crystal & symmetry & system & functional & remark & result \\
\hline
Cd2P6O17 & P21/c & self-trapped hole & r2SCAN & By its imaginary polar vibration the perfect crystal would distort at 0 K, and these numbers are for the undistorted form & trapping energy 1.11 eV; level above valence band 2.78 eV; distortion energy 1.67 eV; hopping barrier 0.47 eV \\
ordered GaSb$_{0.75}$As$_{0.25}$ & P$\bar{4}$3m & self-trapped hole polaron & r2SCAN+rVV10 & no self-trapped carrier was found & trapping energy 0.00 eV \\